Computed values

1. Al4AsP3 in P-43m: PBEsol V/N 21.0 Å^3/atom
2. NaN3 in R-3m, at 10 GPa: PBEsol V/N 11.4 Å^3/atom
3. Ba2PCl in R-3m: r2SCAN heat of formation -1.96 eV atom⁻¹
4. Nowotny–Juza ZnLiP: PET-MAD-S 1.6+D3(BJ) (machine-learned potential) mean phonon thermal conductivity κ_ph at a temperature of 300 K 12.09 W/(m K), mean phonon thermal conductivity κ_ph at 300 K, excluding phonon-isotope scattering 12.50 W/(m K)
5. TaAlBa2O6 in Fm-3m: MACE-MPA-0 (machine-learned potential) G_H 93.41 GPa, E_VRH 234.6 GPa, isotropic Poisson ratio (VRH) 0.256, polycrystalline longitudinal sound velocity 6.214 km/s, S-wave velocity of the polycrystalline material 3.560 km/s, θ_D from the mean sound velocity 500.3 K
6. InTe in Fm-3m: PBE (remark: without LO-TO splitting) highest optical phonon frequency at Γ 78 cm^-1
7. A15 IrV3 in Pm-3n: LDA wavenumber of the lowest-lying optical phonon at the Brillouin zone centre (negative if imaginary) 135.2 cm^-1
8. Ni2YP2 in I4/mmm: r2SCAN heat of formation -1.10 eV atom⁻¹